Computed values

We ran r2SCAN on a Ta_Y center in tetragonal yttrium disilicide (5.56% Ta) and found that its mean distance from the doped site to its 12 nearest neighbours is 2.869 Å and its change in volume per atom is -0.892 %.
When a neutral La vacancy in LaTiGe3 in P63/mmc (30-atom cell) is calculated with r2SCAN, the mean outward shift of the defect site's first shell of neighbours is -0.114 Å and the largest shift of a host atom is 0.146 Å.